First-principles data

orthorhombic ScAg2 in Cmcm, #63 by DFT (r2SCAN) → spectral reflectance R(λ) at 450 nm 44 %, spectral reflectance R(λ) at 550 nm 45 %, spectral reflectance R(λ) at 633 nm 53 %, spectral reflectance R(λ) at 650 nm 55 %
hexagonal ScAu2Al in P63/mmc, #194 by DFT (r2SCAN) → spectral reflectance R(λ) at 450 nm 47 %, spectral reflectance R(λ) at 550 nm 43 %, spectral reflectance R(λ) at 633 nm 42 %, spectral reflectance R(λ) at 650 nm 43 %